With r2SCAN+rVV10, we obtain for Mg3ZnCl8 in #166 a formation energy of -2.02 eV per atom.